- ScSCl (space group Pmmn), two-dimensional (2D) nanosheet, 3L: GW (G₀W₀@r²SCAN) theoretical smallest direct gap 4.074 eV
- Mo2SSeTe2 (space group Cm): HSE06+D3 theoretical smallest direct gap 1.592 eV
- platinum tin molybdenum sulfide (PtSnMoS6) (space group P312), two-dimensional (2D) nanosheet, 3L: HSE12s theoretical smallest direct gap 0.334 eV
- Pb5SSe3Te (space group Cm): DFT-HSE06 theoretical smallest direct gap 0.906 eV
- SnGeSe3 (space group P2_1/c): HISS theoretical smallest direct gap 1.972 eV, hole mass (harmonic mean over directions) 0.707 m_e
- Tl2Pb2Se3 (space group C2/m), (110) surface, 12.4 Å film: HISS theoretical smallest direct gap 1.937 eV
- InAl5As6 (space group C2), (100) surface, 18.3 Å film: DFT-PBEsol theoretical smallest direct gap 0.915 eV
- Ga6Se5S (space group Cm), two-dimensional (2D) nanosheet, thickness 1 layer: HISS theoretical smallest direct gap 3.341 eV
- barium scandium gold selenide (BaScAuSe3) (space group P2_1/m), (010) surface plane, film 4.1 angstroms in thickness: DFT-HSE06 theoretical smallest direct gap 2.606 eV
- intermetallic RbMgBi(100) slab (space group P4/nmm), film 4.9 angstroms in thickness: revTPSS theoretical smallest direct gap 0.928 eV
- calcium bismuth oxide (CaBi2O6) (space group P-31m), (11-20) surface plane, film 5.5 angstroms in thickness: DFT-HSE06 theoretical smallest direct gap 2.472 eV
- CsGeTaS5 (space group P-1): DFT-HSE06 theoretical smallest direct gap 1.868 eV
- yttrium scandium indium nitride (YScIn2N4) (space group P2_1/m): DFT-HSE06 theoretical smallest direct gap 2.222 eV
- ordered GeS0.5Te0.5 (space group P2_1/m): DFT-HSE06 theoretical smallest direct gap 1.150 eV
- Cs2Se (space group Fdd2), (010) surface, 9.6 Å film: HISS theoretical smallest direct gap 2.784 eV
- GaGeSe (space group R-3m), two-dimensional (2D) nanosheet, 2L: r²SCAN+rVV10 theoretical smallest direct gap 0.838 eV